{"formula": "F64 Si15 W1", "sg": "P-43m", "case": "(110) face", "xc": "r2SCAN+rVV10", "specific surface energy [J/m^2]": 0.10}
{"formula": "Ca2Cu3O5", "sg": "Cmmm", "xc": "r2SCAN+rVV10", "formation energy [eV/atom]": -1.78}
{"formula": "Tb2Ni2Sn", "sg": "P4/mbm", "xc": "r2SCAN+rVV10", "compression modulus [GPa]": 97}
{"formula": "Fe3 Ga1 Ge2", "sg": "P6/mmm", "case": "(0001) face", "xc": "RPBE", "oxygen adsorption energy calculated with the RPBE functional [eV]": -0.36}
{"formula": "GdO(NO3)", "sg": "Aem2", "xc": "r²SCAN", "calculated energy gap [eV]": 3.38}
{"formula": "Y2Pd6Al", "sg": "C2/m", "xc": "r2SCAN+rVV10", "elongation of the Wulff shape": 1.01, "flatness of the equilibrium crystal habit": 1.274, "dominant facet family's share of the equilibrium crystal shape (ECS) area [%]": 26, "mean specific surface energy of the Wulff polyhedron [J/m^2]": 1.64, "formation energy ΔEf for a 5 nm crystallite [eV/atom]": -0.645, "sphericity of the equilibrium crystal shape": 0.94}
{"formula": "Al32 Bi1 P16 Sb15", "sg": "I-4", "xc": "HSEsol", "calculated energy gap [eV]": 1.66}
{"formula": "FeIrO4", "sg": "Cmmm", "xc": "r²SCAN", "modulus of elasticity in shear [GPa]": 92, "E [GPa]": 242}